{"formula": "initially bare RuAl(110), after adsorbing 1.0 H per nm²", "case": "1.00 nm² cell", "xc": "r2SCAN+rVV10", "remark": "r2SCAN+rVV10's magnetism here may be an artefact", "average Bader charge on added H atoms coordinated to 2 Ru [e]": -0.39, "mean H-Ru bond length for added H bonded to 2 Ru [Å]": 1.793}
{"formula": "the gas-phase dissociative ionization e⁻ + PtOF2 → PtOF + F⁺ + 2 e⁻", "xc": "r2SCAN-D4//ωB97X-D3(BJ)", "remark": "not checked against measurements; a ground state's spin is unsure", "thermochemical onset at 0 K [eV]": 20.58}